Calculated properties

| crystal | space group | system | theory | mean density of states in a window of roughly ±0.2 eV centred on EF [states/eV per atom] |
|---|---|---|---|---|
| IrLa₃Pt | #12 | (001) surface plane, 9.4 Å film | DFT (r2SCAN) | 0.737 |